{"formula": "AlInO3", "sg": "#161", "case": "uniaxial [11-20] strain of -4.5%", "xc": "GW (G₀W₀@PBE)", "theoretical VBM–CBM gap [eV]": 4.45}
{"formula": "AuPb4", "sg": "#68", "xc": "WC", "electronic density of states near the Fermi level (within about 0.2 eV) [states/eV per atom]": 0.516}